## Mg2MnI6 (space group C2/m)
r2SCAN+rVV10 results
heat of formation: -1.36 eV per atom

## Cd3HgSn4Se4 (space group P3m1)
DFT-r2SCAN results
remark: doubtful: this method may have relaxed the cell to another structure than the given one
heat of formation: -0.23 eV per atom

## BeMg2Zn2Te5 (space group R3m)
DFT-PBEsol results
heat of formation: -0.52 eV per atom

## TaWTi2Si4 (space group Pmm2)
DFT-HSE06 results
remark: doubtful: it includes the strain energy of another functional's geometry
heat of formation: -0.34 eV per atom

## LaPt2Sn (space group R-3m)
DFT-PBEsol results
heat of formation: -0.89 eV per atom

## NiRhAl2 (space group P4/mmm)
AM05 results
heat of formation: -0.84 eV per atom

## Mg2CdO3 (space group P-6m2)
DFT-r2SCAN results
heat of formation: -2.27 eV per atom

## Mn2N (space group Pnnm)
PET-OMat-S (machine-learned potential) results
heat of formation: -0.38 eV per atom

## LaZrPt2Ge2 (space group P-3m1)
rev-vdW-DF2 results
heat of formation: -1.04 eV per atom

## SiSe (space group Cmc21)
r2SCAN+rVV10 results
heat of formation: -0.33 eV per atom

## HgMnSeTe (space group P3m1)
MS-PBEl results
remark: not the ground state; doubtful: it includes the strain energy of another functional's geometry
heat of formation: -0.35 eV per atom

## HfNiC (space group P-62m)
DFT-r2SCAN results
heat of formation: -0.40 eV per atom